At the DFT-PBEsol level, 8H-ZnS [P63mc, #186] (biaxial ε∥ = -1%, (0001) plane) shows an electron band mass of 0.17 m0. Measurements on unstrained ZnS (phase not stated) find an electron mass of 0.28 m_e (at Γ).
At the PW91 level, a two-dimensional crystal of BaBrI shows an electron band mass of 0.83 m0.
At the DFT-PBEsol level, cubic BaTiO3 [Pm-3m, #221] (biaxial ε∥ = -1.6%, (001) plane) shows an electron band mass of 0.56 m0. Experiment gives BaTiO3 (P4mm) an electron mass of 6.5 m_e (n-type).
At the rVV10 level, CrMoO6 [P21/m, #11] shows an electron band mass of 1.72 m0.
According to MS2, Ba2SnTiO6 [P4/mmm, #123] (remark: doubtful) has an electron band mass of 0.71 m0.
At the DFT-PBEsol level, SnWO5 [I4mm, #107] (remark: doubtful) shows an electron band mass of 1.09 m0.
At the PBE+D3(BJ) level, Se [P3121, #152] (uniaxial [11-20] strain of +1%) shows an electron band mass of 0.11 m0.
According to rVV10, ZrPtS4 [C2/m, #12] (uniaxial [001] strain of +1.6%) has an electron band mass of 0.39 m0.
At the PBE+U level, TiSiO4 [P-3m1, #164] (at the lattice parameters of HfSiO4) shows an electron band mass of 1.52 m0.
According to DFT-PBE, ordered Ga0.5Al0.5Sb [Cm, #8] (remark: doubtful: the gap is so narrow that the bands may be inverted) has an electron band mass of 0.04 m0.
At the DFT-PBEsol level, InAl2PAs2 [I-4m2, #119] (pressurized to 2 GPa) (remark: doubtful) shows an electron band mass of 0.33 m0.
According to DFT-PBEsol, cubic perovskite MgTiO3 has an electron band mass of 0.31 m0.